Relaxed structures from a DFT study of the gas-phase abstraction Cu(Me-amd) + H → Cu(CH3NC(CH3)NCH2) + H2; Me-amd: N,N'-dimethylacetamidinate

They can include metastable forms and fragments. Learned potentials proposed many of the starting structures.

The reactants' complex (4 C, 1 Cu, 10 H and 2 N atoms, doublet), relaxed in ωB97X-D3(BJ):
17
pbc="F F F"
Cu 1.581 0.189 1.671
C -1.18 -1.489 1.423
H -1.085 -1.785 2.478
H -1.014 -2.392 0.806
H -2.223 -1.159 1.266
N -0.236 -0.436 1.148
C -0.096 0.148 -0.033
C -1.041 -0.09 -1.18
H -2.082 -0.055 -0.829
H -0.866 -1.095 -1.596
H -0.909 0.646 -1.982
N 0.981 0.924 -0.075
C 1.426 1.594 -1.276
H 1.678 0.895 -2.095
H 0.675 2.309 -1.66
H 2.332 2.173 -1.049
H 2.058 -0.378 2.984
